DFT results

niobium tungsten boride NbWB (Cmcm), (001) slab, t<sub>film</sub> = 6.3 Å by HSE06 -> density of states within about 0.2 eV of the Fermi level 0.377 states/eV per atom
Zr<sub>2</sub>Sn intermetallic (P4/nmm), Ga<sub>Sn</sub>, 1 out of 8 by HSE12 -> density of states within about 0.4 eV of the Fermi level 0.600 states/eV per atom
V5Rh4Pd (P4/mmm), Ti substituting for V (site 1 of 3), 10% Ti by HSE06 (remark: doubtful: the k-mesh, or the interpolation on it, may be too coarse) -> density of states within about 0.4 eV of the Fermi level 0.795 states/eV per atom
CuMoO4-III (P-1), H substituting for O (next to 1 Cu and 2 Mo), 12.5% H by r2SCAN0 (remark: not the ground state) -> net spin moment of the cell 1 μB, largest spin moment on one atom 0.815 μB